Computed values

r2SCAN+rVV10 predicts that I-covered Al(100) at a coverage of 6.3 I atoms/nm², starting from the clean surface (1.27 nm² cell) (remark: a rebuilt layer, which a real surface needn't reach; from a provisional projection) has a mean ICOHP of the intact back bonds to Al before the modification (surface Al bonded to 1 I of the added atoms) of -1.99 eV and a mean ICOHP of the intact back bonds to Al after the modification (surface Al bonded to 1 I of the added atoms) of -1.78 eV.